formula & space group & case & observed & theory & remark & result \\
\hline
InGaSe2 & Pmma & - & - & HSE06+D3 & - & theoretical band gap 1.50 eV \\
Sc6PTe3Se2 & C2/m & Mo substituting for Sc (site 2 of 2), 1 in 18 & - & r2SCAN+SOC & - & N(E) within ~0.4 eV of E$_F$ 0.480 states/eV per atom \\
(110) tetragonal Y$_3$PdCu$_2$ surface & P4/mmm & d$_{slab}$ = 9.7 Å & - & DFT-HSE06 & - & theoretical band gap 0.00 eV \\
ScCu2AlGa2 & Cccm & - & - & PET-OMat-S (machine-learned potential) & - & heat of formation -0.29 eV/atom \\
trigonal Mg$_3$Y$_3$CuZnGa & P3 & neutral Ga-on-Y antisite defect ($\mathrm{Ga_{Y}}$), calculated in a cell of 27 atoms & - & r2SCAN+D3(BJ) & - & N(E) within ~0.4 eV of E$_F$ 0.622 states/eV per atom \\
monoclinic Sn$_2$ZrF$_8$ & C2/m & - & - & r2SCAN+rVV10 & - & theoretical band gap 4.09 eV \\
SnGe4Se4Te & R3m & (11-20) surface, 6.0 Å film & - & HISS & - & VBM depth below vacuum 5.39 eV \\
rhombohedral Y$_4$PtZn$_2$Al & R-3m & substitutional Cd impurity at the Zn site ($\mathrm{Cd_{Zn}}$), 1/8 substitution & - & r2SCAN+SOC & - & N(E) within ~0.4 eV of E$_F$ 0.510 states/eV per atom \\
(11-20) rhombohedral MgSn$_4$Te$_5$ surface & R-3m & d$_{slab}$ = 4.4 Å & - & HSE03 & doubtful: it includes the strain energy of another functional's geometry & surface formation energy 0.12 J m-2 \\
(11-20) trigonal BaBi$_2$O$_6$ surface & P-31m & d$_{slab}$ = 5.6 Å & bulk BaBi2O6 (P-31m): optical gap = 2.6 eV (diffuse reflectance) & r2SCAN+D4 & - & theoretical band gap 1.63 eV \\
monoclinic In$_2$Al$_3$P$_3$As$_2$ & Cm & substitutional Sn impurity at the P site ($\mathrm{Sn_{P}}$) (next to 4 Al), dopant: Sn, 11.1% & - & DFT-r2SCAN & - & cell spin magnetic moment 1 μB; largest atomic spin magnetic moment 0.172 μB \\
Mo3ReS7Te & Pm & neutral S vacancy (site 2 of 7), 24-atom cell, from the pure elements & - & vdW-DF-C09 & doubtful: it includes the strain energy of another functional's geometry & defect formation energy 3.94 eV \\